Calculated properties

When La3PAs2 [Immm, #71] is calculated with r²SCAN, the formation energy is -1.85 eV per atom.
We ran MS1 on SnCaBa [Pnma, #62] (remark: doubtful: it includes the strain energy of another functional's geometry) and found that its formation energy is -0.71 eV per atom.
We ran TM on TaTiMoAl8Ni [P3m1] (remark: doubtful: it includes the strain energy of another functional's geometry) and found that its formation energy is -0.29 eV per atom.
When Au5KCs4 [P4/mmm, #123] is calculated with HSE (remark: doubtful: it includes the strain energy of another functional's geometry), the formation energy is -0.25 eV per atom.
When Ga2PAs [R-3m] is calculated with r²SCAN, the formation energy is -0.32 eV per atom.
We ran PET-OMAD-S (machine-learned potential) on InMgSr3 [Cmcm, #63] and found that its formation energy is -0.22 eV per atom.
We ran MS-PBEl on Rh3Ti2Y [P4/mmm, #123] (remark: doubtful: it includes the strain energy of another functional's geometry) and found that its formation energy is -0.82 eV per atom.
When Lu4In2C3At6 [C2/m] is calculated with rev-vdW-DF2, the formation energy is -0.52 eV per atom.
When Sn3TeSeS2 [P-1, #2] is calculated with GGA-PBEsol, the formation energy is -0.35 eV per atom.
We ran SevenNet-l3i5 (machine-learned potential) on TiNiAl6 [C2] (remark: doubtful: it relaxed to a cell whose proportions differ from the given one's by over 8%) and found that its formation energy is -0.33 eV per atom.
When Ti2Ni2Al [P4/mbm] is calculated with MS-B86bl (remark: doubtful: it includes the strain energy of another functional's geometry), the formation energy is -0.54 eV per atom.
We ran GGA-PBEsol on RhLa3O7 [Cmcm, #63] and found that its formation energy is -2.64 eV per atom.